First-principles data

Compound & Case & Functional & Remark & Result \\
\hline
GaAs(110) surface without adsorbates & reaction In(CH3)3(g) → In(CH3)2* + CH3* (dissociative adsorption; In(CH3)2 goes to the As atom and CH3 to the Ga atom) at two top atoms that face each other across a trough (bare Ga and bare As), 1.35 nm² simulation cell & ωB97M-V//r²SCAN+rVV10 & not checked against measurements & reactant adsorption energy (negative if bound) -1.11 eV; overall reaction energy, from the separated reactants to the product -1.45 eV \\
a-HfO$_2$ with 6.7 F/nm² & etch step *HfF4 + HCl(g) → *HfF4-Cl + H (on 1 O), where Cl is shared with Hf (HCl splitting its H-Cl bond), Hf site, CN = 7, starting bonds (Å): O 1.96/2.03/2.03, F 2.16/2.18/2.25/2.43, cell 1.19 nm² & RPBE//r²SCAN+rVV10 & not checked against measurements; one patch of a glass that a learned potential made; one site of one small amorphous model; the surface is metastable, as it has a lower form & reactant adsorption energy before reaction (negative means binding) -0.18 eV \\
clean (110)-oriented GaP surface & reaction Sb(CH3)3(g) → Sb(CH3)2* + CH3* (dissociative adsorption; Sb(CH3)2 goes to the P atom and CH3 to the Ga atom) at two bonded surface atoms (bare Ga and bare P), computational cell spanning 1.25 nm^2 & r²SCAN+rVV10 & not checked against measurements & E$_{ads}$ before reaction (negative = bound) -1.22 eV; ΔE from reactants at infinite separation to product -1.50 eV \\
(010)-oriented β-Ga$_2$O$_3$ with a hydroxylated surface, 5.8 terminal and 5.8 bridge-bonded OH per nm² & reaction O-GaEt2* + H2O2 → O-GaEt(OEt)* + H2O (oxidant's insertion; following O-H* + GaEt3 → O-GaEt2* + C2H6; the grafted Ga is bonded to one O and one OH of the surface), 1.37 nm² simulation cell & ωB97M-V//r²SCAN+rVV10 & not checked against measurements & reactant adsorption energy (negative if bound) -1.12 eV; ΔE$_{rxn}$ from the separated reactants to the separated products -4.36 eV; E$_{rxn}$ at the most stable site found (separated products vs. separated reactants) -4.50 eV; E(adsorbed products) − E(separated reactants), before desorption -4.95 eV; product desorption energy 0.59 eV \\
Cl/Ge(001)-(2×1) & reaction H(g) + Cl* → HCl(g) (abstraction by a radical) at a surface Sn atom next to Ge, 2.56 nm² simulation cell & HSE06-D3(BJ)//r²SCAN+rVV10 with a CCSD(T) cluster correction & not checked against measurements & reactant adsorption energy (negative if bound) -0.02 eV; ΔE$_{rxn}$ from the separated reactants to the separated products -1.13 eV; E(adsorbed products) − E(separated reactants), before desorption -1.38 eV; product desorption energy 0.25 eV \\
Ge(111) with one Br bonded to every outermost Ge atom & etch step (*Ge)3GeBr + NH3(g) → (*Ge)3Ge(NH2) + HBr(g) (NH3 replacing Br), in-plane supercell area: 1.25 nm2 & r²SCAN+rVV10 & not checked against measurements & reactant adsorption energy before reaction (negative means binding) -0.16 eV \\
H-covered InN(0001) & reaction GaCl3(g) + H* → GaCl2* + HCl(g) (exchange with a surface group; the molecule's Cl atom bonds to the surface group's H atom, and the rest of the molecule stays on the surface) at a surface In atom, H on three top atoms in four, 1.30 nm² cell & r²SCAN+rVV10 & not checked against measurements & reactant adsorption energy (negative if bound) -1.73 eV; ΔE$_{rxn}$ from the separated reactants to the separated products -1.15 eV \\
α-cristobalite SiO$_2$(101) slab with 4.9 single Si–OH groups per square nanometer of surface & reaction O-Ta(NMe2)4* + NH2 → O-Ta(NMe2)3(NMeCH2)* + NH3 (hydrogen abstraction by a radical; following O-H* + Ta(NMe2)5 → O-Ta(NMe2)4* + HNMe2; the grafted Ta is bonded to one O of the surface), computational cell spanning 1.63 nm^2 & r²SCAN+rVV10 & not checked against measurements; no other adsorption site was searched & E$_{ads}$ before reaction (negative = bound) -0.14 eV \\